Q: What does transition-state theory on r2SCAN+rVV10 give for a full inhibitor layer of (dimethylamino)trimethylsilane (bound by SiMe3(NMe2) → SiMe3(NMe2)*) on amorphous Al$_2$O$_3$ bearing 7.2 fluorine atoms per square nanometer (lateral cell area 1.11 nm², 0.9 molecules per square nanometre) (remark: this method missed its lab check on layers' densities and losses; one more molecule would fit; one patch of a glass that a learned potential made; the slab has a lower form)?
A: The log10 of the molecular desorption rate constant in s⁻¹ at 150 °C is -1.0, the log10 of the molecular desorption rate constant in s⁻¹ at 250 °C is 3.0, the log10 of the molecular desorption rate constant in s⁻¹ at 350 °C is 5.7 and the log10 of the molecular desorption rate constant in s⁻¹ at 450 °C is 7.6.

Q: What does rev-vdW-DF2//r2SCAN+rVV10 give for the reaction Si2H6(g) → Si2H5* + H* (dissociative adsorption) at the two atoms of one dimer (bare Si and bare Si) on clean silicon (001) 2×1 surface with one phosphorus atom in the nearest like top-layer site not bonded to the site (periodic surface cell, 2.36 nm²) (remark: not checked against measurements)?
A: The binding energy before reaction (negative if bound) is -0.62 eV and the E(product) − E(separated reactants) is -2.37 eV.

Task: estimate the ωB97M-V//ωB97X-D3(BJ) result for gaseous Sb(OMe)⁺ (cation of: methoxoantimony).
Answer: multiplicity of the electronic ground state 2

Q: What does LAK ΔSCF on r2SCAN geometries give for a W atom (bonded to 1 O at 2.02 Å and 9 W at 2.57 to 3.42 Å; in the electrode's outer plane that the polarization points towards) in a stack of W(001)/orthorhombic Hf$_{0.5}$Zr$_{0.5}$O$_2$/W(001) stack with 6.0 extra O atoms per nm² (remark: atoms' shifts narrowly missed their lab check; one small model of the interface; the stack has a lower, rebuilt form)?
A: The tungsten 4f7/2 photoelectron binding energy E$_b$ below the Fermi level, calibrated to one experimental reference line is 31.06 eV and the ΔBE (W 4f, vs. electrode-interior mean) is 0.03 eV.

Task: estimate the rev-vdW-DF2 result for the reaction Ir(MeCp)(chd)* → Ir(cyclo[CH2CHCHCHCHCH])(MeCp)* + H* on Ir(111) precovered with 1.2 (MeCp) per nm² (1.61 nm² cell, chd: 1,3-cyclohexadiene) (remark: this method missed its lab check on clean surfaces' barriers; it binds differently on the clean surface).
Answer: change in transition-state energy from the clean surface, with both energies relative to the gas 0.32 eV

Task: estimate the ωB97M-V//PBE0-D3(BJ) result for the gas-phase reaction AlH(CH3)2 → AlH(CH2) + CH4 (remark: not checked against measurements).
Answer: Δ$_r$H(298 K) 264.2 kJ mol⁻¹

Q: What does CCSD(T)//ωB97X-D3(BJ) give for the gas-phase dissociative ionization e⁻ + CoF(NH2) → CoF + NH2⁺ + 2 e⁻ (remark: not checked against measurements; a ground state's spin is unsure)?
A: The E$_{th}$ (thermochemical, 0 K) is 14.83 eV.

Q: What does DFT (PBEsol) give for MnP-type PtGe in Pnma (at the r2SCAN equilibrium geometry, lattice constants ordered b < a < c)?
A: The areal ballistic conductance for transport normal to the (111) plane is 0.426 ×10¹⁵ S/m².